First-principles data

Compound  Space group  Case  Method  RPBE band gap [eV]
Cu1 Sb1 Sc1  #156  compare: mixture  RPBE  0.00